With DFT (PBEsol), we obtain for silicon disulfide (space group P6$_3$22) a calculated band gap of 1.35 eV.
With HSE06 hybrid DFT, we obtain for HgZn$_4$SeTe$_4$ (space group Cm) a calculated band gap of 1.34 eV.
Calculations on Hf$_6$SnBi$_2$ (space group P$\bar{6}$2c) with DFT (PBEsol) yield a calculated band gap of 0.00 eV.
Calculations on Cr3GaC2 (space group P63/mmc) (+1% uniaxial strain along [11-20]) with HSE06 hybrid DFT yield a calculated band gap of 0.00 eV.